| crystal | space group | case | functional | result |
|---|---|---|---|---|
| Cu$_{2}$BiInSe$_{4}$ | I$\bar{4}$2m | point defect $\mathrm{Sb_{Bi}}$, 1 in 4 | DD-r2SCANH | computed widest gap near the Fermi level 1.176 eV; computed gap between filled and empty levels 1.176 eV |
| TaNb$_{2}$MoS$_{8}$ | Cm | neutral point defect $\mathrm{Ta_{Nb}}$ (site 2 of 2), 24-atom cell, from the pure elements | r2SCAN+D3(BJ) | formation energy 0.00 eV |
| ScPd$_{4}$CuGa$_{2}$ | P4/mmm | neutral point defect $\mathrm{Pd_{Sc}}$, 32-atom cell, from the pure elements | DFT (PBEsol) | formation energy 1.34 eV |
| BaAg$_{2}$SnS$_{3}$Se | P1 | point defect $\mathrm{Cu_{Ag}}$ (site 2 of 2), 1 in 8 | HSE06 hybrid DFT | computed widest gap near the Fermi level 1.419 eV; computed gap between filled and empty levels 1.419 eV |
| GaAlN$_{2}$ | Pca2$_{1}$ | (100) slab, 13.6 Å film | DFT (PBEsol) | surface energy 2.06 J/m² |
| NbWV2S8 | P3m1 | - | r2SCAN+D3(BJ) | density of states within about 0.4 eV of the Fermi level 0.254 states/eV per atom; spin polarisation near the Fermi level -40.84 %; largest spin moment on one atom 0.976 μB |
| ilmenite LiNbO$_{3}$ | - | point defect $\mathrm{Ru_{Nb}}$, 1 in 8 | DFT (PBEsol) | net spin moment of the cell 3 μB; largest spin moment on one atom 1.541 μB |
| VZn3Pt5 | Imm2 | - | DFT (PBEsol) | formation energy -0.40 eV per atom |
| W2Cr | Cmcm | (001) surface, 10.9 Å film | DFT-LDA | density of states within about 0.2 eV of the Fermi level 0.840 states/eV per atom |
| Fe8Au | C2/m | - | PBEsol+DMFT | largest lasting moment of a d shell in the paramagnet 1.978 μB; largest instantaneous moment of a d shell 2.452 μB |
| Sr$_{2}$AgBi | Fm$\bar{3}$m | (110) slab, 11.2 Å film | PBEsol+D3(BJ) | surface energy 0.98 J/m² |
| Ba$_{2}$PbB$_{6}$O$_{12}$ | R$\bar{3}$ | neutral point defect $\mathrm{Vac_{O}}$ (next to 1 B), 42-atom cell, from the pure elements | DFT (PBEsol) | formation energy 5.95 eV |